formula & case & theory & remark & surface stress along the cell's 5.92 Å edge (positive if tensile) [N/m] & surface stress perpendicular to the cell's 5.92 Å edge (positive if tensile) [N/m] & magnitude of the shear surface stress along the cell's 5.92 Å edge [N/m] \\
\hline
cubic MgO (110) slab model (rock salt, Fm-3m, 10 cation layers, no substrate) & 2 by 2 cell, each surface having taken up 7 H₂O for every 50 Å² & r²SCAN+rVV10 & not checked against measurements & -3.06 & -2.54 & 0.08 \\